Simulation summary

isolated slab with 8 metal-atom layers built from bulk ferroelectric Pca21 ZrO2 in the (011) orientation, P_s along c, 1 × (OH⁻ on the + face, H⁺ on the − face) adsorbed per cell of area 38 Å² by r²SCAN+rVV10 (remark: not checked against measurements; sensitive to the arrangement of H) => vacuum level offset ΔE_vac (positive polar face minus negative polar face) 1.14 eV
isolated slab with 8 metal-atom layers built from bulk ferroelectric Pca21 HfO2 in the (011) orientation, polar c axis, 1 O adsorbed as peroxide per 37 Å² cell on each surface by HSE06 on r²SCAN+rVV10 geometries (remark: not checked against measurements; it may have no barrier to the lower form; only metastable) => vacuum level offset ΔE_vac (positive polar face minus negative polar face) -1.26 eV
isolated slab with 5 metal-atom layers built from bulk ferroelectric Pca21 Hf0.5Zr0.5O2 in the (111) orientation, polarized along c, alternating planes of hafnium and zirconium, ion pairs added at 1 per 45 Å², Cl⁻ on the positive face and H⁺ on the negative face by r²SCAN+rVV10 (remark: not checked against measurements; sensitive to the arrangement of H) => vacuum level offset ΔE_vac (positive polar face minus negative polar face) 1.43 eV, ΔIP vs. bare film (bulk VBM reference, mean of both surfaces) -0.16 eV